Simulation summary

When the (121) facet of Li2Au3 (space group No. 83) (slab: large) is calculated with r2SCAN, the E_ads(H) from r2SCAN is -0.04 eV, the E_ads(S) from r2SCAN is -0.89 eV and the r²SCAN adsorption energy difference ΔE_H* − ΔE_S* is 0.85 eV.